At the DFT (r2SCAN) level, CaLaZn [I4mm, No. 107] shows a formation energy of -0.19 eV/atom.